Simulation summary

When ordered Ba$_{0.5}$Sr$_{0.5}$CaSn (Pmn2$_{1}$) is calculated with PBEsol (remark: doubtful: the gap is so narrow that the bands may be inverted), the hole eff. mass (directional harmonic avg.) is 0.291 m₀.
We ran LDA on ZrPtS$_{4}$ (P-1) and found that its hole eff. mass (directional harmonic avg.) is 0.801 m₀.
We ran r2SCAN on LuNbO4 (Cmmm) (remark: doubtful) and found that its hole eff. mass (directional harmonic avg.) is 2.574 m₀.
We ran GFN1-xTB (tight binding) on an isolated sheet of ordered MoSe$_{1.75}$S$_{0.25}$ (-1% biaxial strain in its plane) (remark: doubtful) and found that its hole eff. mass (directional harmonic avg.) is 1.103 m₀.
When ordered K$_{0.5}$Li$_{0.5}$TaO$_{3}$ (R3m) is calculated with PBE, the hole eff. mass (directional harmonic avg.) is 1.627 m₀.
Experiment gives unstrained SiC (phase not stated) a hole mass of 1 m_e. When 27R-SiC (R3m) (-0.8% uniaxial strain along [1-100]) is calculated with GFN1-xTB (tight binding), the hole eff. mass (directional harmonic avg.) is 0.930 m₀.
When strontium titanate (SrTiO$_{3}$) (Pm-3m) (on the lattice of SrSnO3) is calculated with PBEsol (remark: doubtful), the hole eff. mass (directional harmonic avg.) is 1.242 m₀.
We ran GFN1-xTB (tight binding) on ordered MoS$_{0.75}$Se$_{1.25}$ (Pm) (+1% uniaxial strain along [100]) (remark: doubtful: it relaxed to a cell whose proportions differ from the given one's by over 8%) and found that its hole eff. mass (directional harmonic avg.) is 1.176 m₀, its strain energy is 0.739 meV atom⁻¹ and its uniaxial stress (tension positive) is 1.210 GPa.
When cubic aluminum arsenide (-1% biaxial strain in the (001) plane) is calculated with PBEsol, the hole eff. mass (directional harmonic avg.) is 0.221 m₀, the strain energy is 1.568 meV atom⁻¹ and the mean in-plane normal stress in the tension-positive convention is -1.084 GPa.
We ran PBEsol on NaY$_{2}$FeO$_{6}$ (R-3) (+1.5% uniaxial strain along [0001]) and found that its hole eff. mass (directional harmonic avg.) is 4.118 m₀, its largest local spin magnetic moment μ$_{spin}$ is 2.382 μ_B, its strain energy is 0.906 meV atom⁻¹ and its uniaxial stress (tension positive) is 2.009 GPa.
When LiAlSi2N4 (I-4) is calculated with PBE+D3(BJ) (remark: doubtful), the hole eff. mass (directional harmonic avg.) is 2.371 m₀.
We ran optB88-vdW on Se$_{3}$Cl$_{2}$ (P2$_{1}$/c) (remark: doubtful) and found that its hole eff. mass (directional harmonic avg.) is 2.570 m₀.
We ran PBE on HfZr3O8 (Pm) (-2.4% biaxial strain in the (001) plane) and found that its hole eff. mass (directional harmonic avg.) is 1.841 m₀.
We ran PBE on A-type yttrium oxide (at 10 GPa) and found that its hole eff. mass (directional harmonic avg.) is 0.876 m₀.
We ran PBEsol on ordered Ba$_{0.5}$Ca$_{0.5}$TiO$_{3}$ (P4/mmm) (-1% uniaxial strain along [110]) (remark: doubtful) and found that its hole eff. mass (directional harmonic avg.) is 1.187 m₀.
When vacancy-ordered double perovskite cesium hexabromopalladate(IV) (Fm-3m) is calculated with WC (remark: doubtful), the hole eff. mass (directional harmonic avg.) is 1.207 m₀.